First-principles data

Formula, Symmetry, System, experiment, Method, Result
Sc3LaN, "Pm-3m, No. 221", -, -, RPBE, mean atomic volume 21.2 Å³ per atom
Ag3Zn, R-3m, -, -, DFT-PBEsol, mean atomic volume 16.1 Å³ per atom
manganese(IV) oxide, "P4_2nm, No. 102", -1% biaxial strain in the (001) plane, unstrained MnO2 (phase not stated): density = 5026 kg/m³ (298 K), DFT-PBE, a 4.394 Å; c 2.892 Å; volumetric mass density 5.170 g/cm3; mean nearest-neighbour (NN) spacing 1.868 Å; minimum first-shell coordination distance d_min of Mn 1.868 Å; longest Mn–neighbour distance in the first coordination sphere 1.900 Å
LiBaGaP2, "I-4m2, No. 119", +2% uniaxial strain along [001], -, DFT-PBE, calculated VBM–CBM gap 0.67 eV